Simulation summary

r2SCAN-D4/SMD//B3LYP-D4 predicts that the aqueous cleavage of the Si-N bond of Si(OH)3-NHSiH3 (a cluster model of silicon nitride) by water (2 further explicit waters, in pure water, associative path) (remark: this method missed its lab check) has a Gibbs free energy of association of the separated reactants into the reactant complex at 25 °C of 8.2 kJ/mol, a Gibbs free energy of the first transition state (Si-O bond formation and 2 H transfers) relative to the separated reactants at 25 °C of 73.4 kJ/mol, a ΔG(INT) vs. separated reactants (adduct, 25 °C) of 19.4 kJ/mol, a ΔG(isolated reactants → transition state 2) for cleavage of the Si–N bond at 25 °C of 22.7 kJ/mol and a ΔG of the product complex vs. separated reactants (25 °C) of -28.2 kJ/mol.
LC-ωPBE-D3(BJ)/SMD//B3LYP-D4 gives aqueous OH⁻-induced Ge–Ge bond cleavage in Ge(OGeH3)(GeH3)2–GeH3, a cluster model for germanium beneath its native oxide (3 extra explicit H2O, [etchant] = 1 M, direct route, no adduct) (remark: this method missed its lab check) a Gibbs free energy of association of the separated reactants into the reactant complex at 25 °C of 32.3 kJ/mol, a free energy of the hydrogen-transfer transition state TS2 with respect to the isolated reactants at 25 °C of 94.5 kJ/mol and a ΔG of the product complex vs. separated reactants (25 °C) of 22.1 kJ/mol.
ωB97M-V/C-PCM//B3LYP-D4 predicts that aqueous Si–H oxidation of SiH(OH)2-H with peracetic acid as the oxidant (3 extra explicit H2O, [etchant] = 1 M, multistep oxidation pathway) (remark: this method missed its lab check) has a Gibbs free energy of association of the separated reactants into the reactant complex at 25 °C of 20.1 kJ/mol, a Gibbs free energy of the first transition state (Si-O bond formation and 3 H transfers) relative to the separated reactants at 25 °C of 82.5 kJ/mol, a free energy of intermediate 1 (adduct) at 25 °C with respect to the separated reactants of 38.4 kJ/mol, a Gibbs free energy change from the separated reactants to the second intermediate, an adduct, at 25 °C of 78.1 kJ/mol, a Gibbs energy of the third transition state relative to the separated reactants (H-O forms, Si-H breaks and O-O breaks, 25 °C) of 106.3 kJ/mol and a ΔG of the product complex vs. separated reactants (25 °C) of -438.0 kJ/mol.
r2SCAN-D4/SMD//B3LYP-D4 predicts that the aqueous cleavage of the Ge-Si bond of Ge(SiH3)(OH)2-SiH3 (a cluster model of SiGe) by OH⁻ (1 further explicit water, etchant at 1 mol/L, associative path) (remark: this method missed its lab check; with so few waters the separated reactants lie too high, so the etchant seems too reactive) has a Gibbs free energy of association of the separated reactants into the reactant complex at 25 °C of -18.7 kJ/mol, a G(TS1) − G(separated reactants) for Ge–O bond formation with H transfer at 25 °C of 1.5 kJ/mol, a free energy of intermediate 1 (adduct) at 25 °C with respect to the separated reactants of -2.0 kJ/mol, a ΔG(isolated reactants → transition state 2) for cleavage of the Ge–Si bond at 25 °C of 50.4 kJ/mol, a free energy of intermediate 2, with the bond cleaved and a new group on the centre, relative to the isolated reactants at 25 °C of 37.6 kJ/mol and a ΔG‡ for H transfer via TS3 measured from the separated reactants at 25 °C of 35.7 kJ/mol.
PBE0-D3(BJ)/SMD//B3LYP-D4 predicts that Si-Ge bond breaking by OH⁻(aq) in SiGe modeled as a SiH2(GeH3)-GeH3 cluster (plus 2 explicit H2O, etchant conc. 1 M, proceeding associatively) (remark: this method missed its lab check) has a Gibbs free energy of association of the separated reactants into the reactant complex at 25 °C of 28.9 kJ/mol, a ΔG_TS1 relative to the sum of the isolated reactants (Si–O bond making, T = 25 °C) of 45.6 kJ/mol, a free energy of intermediate 1 (adduct) at 25 °C with respect to the separated reactants of 15.3 kJ/mol, a ΔG(isolated reactants → transition state 2) for cleavage of the Si–Ge bond at 25 °C of 38.4 kJ/mol, a free energy of intermediate 2, with the bond cleaved and a new group on the centre, relative to the isolated reactants at 25 °C of 7.7 kJ/mol and a ΔG‡ for H transfer via TS3 measured from the separated reactants at 25 °C of 13.4 kJ/mol.
ωB97M-V/C-PCM//B3LYP-D4 gives hydrolysis of the Si–Ge bond in the SiGe cluster model SiH2(GeH3)-GeH3 by H2O in aqueous solution (+6 explicit H2O, pure H2O, associative) (remark: this method missed its lab check) a Gibbs free energy of association of the separated reactants into the reactant complex at 25 °C of 39.5 kJ/mol, a free energy of intermediate 1 (adduct) at 25 °C with respect to the separated reactants of 101.8 kJ/mol, a ΔG(isolated reactants → transition state 2) for cleavage of the Si–Ge bond at 25 °C of 112.9 kJ/mol, a free energy of intermediate 2, with the bond cleaved and a new group on the centre, relative to the isolated reactants at 25 °C of 106.6 kJ/mol and a ΔG of the product complex vs. separated reactants (25 °C) of -25.5 kJ/mol.
LC-ωPBE-D3(BJ)/SMD//B3LYP-D4 gives the aqueous cleavage of the Si-O bond of Si(OH)3-OB(OH)2 (a cluster model of borosilicate glass) by HO2⁻ (keeping its O-O bond) (plus 3 explicit H2O, etchant conc. 1 M, proceeding associatively) (remark: this method missed its lab check) a Gibbs free energy of association of the separated reactants into the reactant complex at 25 °C of -18.7 kJ/mol, a ΔG_TS1 relative to the sum of the isolated reactants (Si–O bond making, T = 25 °C) of 18.0 kJ/mol, a ΔG(INT) vs. separated reactants (adduct, 25 °C) of -0.9 kJ/mol, a Gibbs free energy ΔG at 25 °C of the second transition state, in which the Si–O bond breaks and H is transferred, referenced to infinitely separated reactants of 38.7 kJ/mol and a ΔG of the product complex vs. separated reactants (25 °C) of 4.8 kJ/mol.
r2SCAN-D4/SMD//B3LYP-D4 predicts that Si-N bond breaking in silicon nitride (modeled by the cluster Si(NHSiH3)2(NH2)-NHSiH3) by an aqueous etchant of HF plus H3PO4 (associative route in 1 M pre-associated etchant with 3 extra explicit solvent waters) (remark: this method missed its lab check) has a Gibbs free energy of association of the separated reactants into the reactant complex at 25 °C of -18.0 kJ/mol, a G(TS1) − G(separated reactants) for Si–F bond formation with H transfer at 25 °C of 16.5 kJ/mol, a free energy of intermediate 1 (adduct) at 25 °C with respect to the separated reactants of -51.4 kJ/mol, a free energy of the hydrogen-transfer transition state TS2 with respect to the isolated reactants at 25 °C of -50.9 kJ/mol, a Gibbs free energy change from the separated reactants to the second intermediate, an adduct, at 25 °C of -47.8 kJ/mol and a free energy at 25 °C of the third activated complex (cleavage of the Si-N bond) with the separated reactants taken as zero of -29.2 kJ/mol.